DFT results

Fr2PI4Br (No. 107) was studied in PET-MAD-S 1.6 (machine-learned potential), where its elastic constant C44 equals 7.63 GPa, its ω_max(Γ) of the simulation cell equals 345.0 cm^-1, its mixing enthalpy with respect to I4mm Fr2PBr5 and I4mm Fr2PI5 equals -3.011 meV per atom, its Poisson's ratio from the Hill-averaged bulk and shear moduli equals 0.285, its longitudinal acoustic velocity (polycrystalline average) equals 1.985 km s⁻¹ and its transverse elastic wave velocity in the polycrystal equals 1.089 km s⁻¹.

ordered YW0.5Mo0.5 (No. 99) was studied in r²SCAN+SOC, where its calculated band-gap energy equals 0.0 eV.

In5GaAs2Bi4 (C2) was studied in GGA-PBEsol, where its lowest zone-centre optic mode frequency (negative when imaginary) equals 23.16 cm^-1.

CdHg4Se2Te3 (No. 44) ((010) biaxial strain, ε = +0.5%) was studied in Stillinger-Weber (force field), where its lowest zone-centre optic mode frequency (negative when imaginary) equals 32.29 cm^-1.

Within GGA-PBEsol, ZnSc6GeN8 (No. 111) is found to have an elastic constant C33 of 172.0 GPa, an elastic constant C44 of 63.34 GPa, a Poisson's ratio from the Hill-averaged bulk and shear moduli of 0.368, a longitudinal acoustic velocity (polycrystalline average) of 7.186 km s⁻¹, a transverse elastic wave velocity in the polycrystal of 3.286 km s⁻¹ and a Debye temperature from elastic constants of 463.0 K.

ZnAg2SiS2TeSe (No. 8) was studied in r²SCAN+SOC, where its volume per atom equals 24 Å^3/atom.

Within r²SCAN, NaPtPS4 (I4/mcm) (at 1.5 GPa) is found to have a volume change of -6.345 %.

Within HSE12s, Sn3Ge2C (I-4m2) (-1% uniaxial strain along [001]) is found to have an electronic DOS in a window of about ±0.2 eV centered on the Fermi energy of 0.047 states/eV per atom, an elastic strain energy of 0.621 meV per atom and a uniaxial stress (tension positive) of -0.883 GPa.

Within r²SCAN+D3(BJ), PtSnS2Se2 (No. 156) is found to have an enthalpy of formation of -0.5 eV per atom.

Within HSE, Ta2Nb2CN2 (No. 44) is found to have a calculated band-gap energy of 0.0 eV.

VRu2Zn (P4/mmm) (at 12 GPa) was studied in PBEsol+SOC, where its calculated band-gap energy equals 0.0 eV.

CdCa2Te2S (No. 71) was studied in r²SCAN, where its volume per atom equals 28 Å^3/atom.

AlGa3P2Sb2 (No. 156) was studied in OFR2, where its volume per atom equals 24 Å^3/atom.

Within GGA-PBEsol, the La-Co-Al compound LaCo5Al2 (No. 139) is found to have a total magnetic moment per atom of 0.3 Bohr magnetons per atom.

LiRb5SOTe (No. 99) was studied in r²SCAN+D3(BJ)-ATM (remark: doubtful), where its mh* (harmonic average over directions) equals 2.158 m_0.

Within PET-MAD-S 1.6 (machine-learned potential), the Hf-Ta-Al compound HfTaAl4 (No. 216) (remark: without LO-TO splitting) is found to have a highest phonon wavenumber at q = 0 (without LO–TO splitting) of 543 cm^-1.

Within WC, CaAl2Ge2 (calcium aluminum germanide) (No. 164) is found to have an electronic DOS in a window of about ±0.2 eV centered on the Fermi energy of 0.116 states/eV per atom.

Within r²SCAN, Bi4Rh4Se3S (No. 146) (uniaxial strain ∥ [11-20]: +0.8%) is found to have a lattice parameter c of 10.95 Å, a D_calc of 10.02 g/cm³, an average distance from each atom to its closest neighbor of 2.580 Å, a d_min(Se–first shell) of 2.546 Å, a longest Se–X distance (X = first-shell neighbor) of 2.748 Å and a mean lateral strain ε_lat of -0.215 %.

ordered MgS0.6Se0.4 (No. 8) ((001) biaxial strain, ε = -2.4%) was studied in r²SCAN (remark: without LO-TO splitting), where its highest phonon wavenumber at q = 0 (without LO–TO splitting) equals 381 cm^-1.

Within r²SCAN, IrWO4 (iridium tungsten oxide) (No. 109) is found to have a volume per atom of 11 Å^3/atom.

Within PBEsol+D3(BJ), ZnBaOS (No. 186) is found to have an enthalpy of formation of -2.0 eV per atom.

Within r²SCAN+D3(BJ), NbTe2Br2 (No. 2) ((001) biaxial strain, ε = +3%) is found to have a unit-cell edge length a of 7.000 Å, a cell parameter along the b axis of 7.244 Å, a lattice parameter c of 7.682 Å, a D_calc of 5.503 g/cm³, an average distance from each atom to its closest neighbor of 2.765 Å and a d_min(Br–first shell) of 2.834 Å.

Within HSE06+D3(BJ), ScGaTe3 (Cmc21) is found to have a calculated direct gap Eg,dir of 0.823 eV.

3R-WS2 (No. 160) (shear strain of +3% between the [1-100] and [11-20] directions) was studied in rev-vdW-DF2, where its elastic strain energy equals 4.787 meV per atom and its shear stress equals 2.843 GPa.

Within PET-OMAD-S (machine-learned potential), Ca4AsTe2Cl (No. 139) is found to have a bulk modulus B0 of 37 GPa.

AlSBr (C2/m) was studied in PET-OMat-S+D3(BJ) (machine-learned potential), where its enthalpy of formation equals -1.3 eV per atom.

Within PET-OMat-S (machine-learned potential), Ba2TeCl2 (P-3m1) (remark: without LO-TO splitting) is found to have a highest phonon wavenumber at q = 0 (without LO–TO splitting) of 149 cm^-1.

the Nb-Rh-Pb compound NbRhPb (No. 216) was studied in GGA-PBEsol, where its enthalpy of formation equals -0.1 eV per atom.

bixbyite In2O3 (Ia-3) (+1.5% biaxial strain in the (111) plane) was studied in r²SCAN, where its lowest zone-centre optic mode frequency (negative when imaginary) equals 98.44 cm^-1, its orientationally averaged electronic relative permittivity εr,∞ equals 4.375 and its n∞ (orientational average) equals 2.092. When unstrained In2O3 (Ia-3) is measured, the electronic permittivity is 4.08 (single crystal) and the refractive index is 1.95 (at 1250 nm).

Lu3ScB8 (lutetium scandium boride) (No. 191) was studied in r²SCAN, where its D_calc equals 8.366 g/cm³, its average distance from each atom to its closest neighbor equals 2.094 Å, its unit-cell edge length a equals 6.419 Å, its lattice parameter c equals 3.651 Å, its mean interatomic distance between scandium and its 12 nearest neighbouring atoms equals 2.585 Å and its mean interatomic distance between lutetium and its 12 nearest neighbouring atoms equals 2.606 Å.

Within PBEsol+DMFT, VGaF6 (R-3) (+1.5% biaxial strain in the (0001) plane) is found to have a maximum long-time d-shell magnetic moment in the paramagnetic phase of 1.969 Bohr magnetons and a maximum instantaneous local moment of a d shell of 2.081 Bohr magnetons.

Within GGA-PBEsol, ordered Mg0.5Hg0.5Te (No. 156) is found to have a lowest zone-centre optic mode frequency (negative when imaginary) of 17.79 cm^-1.